First-principles data

1. AlPd2Ti (P63/mmc, No. 194): PET-OMAD-S (machine-learned potential) incompressibility 156 GPa
2. LaNSc2Zn (P4/mmm, No. 123): PBEsol+U+D3(BJ) incompressibility 97 GPa